Calculated properties

[EAM (force field)] Pt4NiAu in P4/mmm: B0 = 217 GPa
[GGA-PBEsol] Sr2Al3Sn in R-3m: electronic DOS in a window of about ±0.4 eV centered on the Fermi energy = 0.423 states/eV per atom
[r²SCAN+D4] InAl₃P₃As in Pmm2, neutral P-on-As antisite defect (PAs), 64 atoms per supercell, pure elements as reference: E_f = -0.23 eV
[vdW-DF3-opt2] SrP₂ in P2₁/c, (001) slab, slab thickness = 8.9 Å (remark: doubtful: the cells may differ in a second way, such as a distortion that only some of them made, so their differences needn't come from the stated change): ionization potential (IP) = 3.78 eV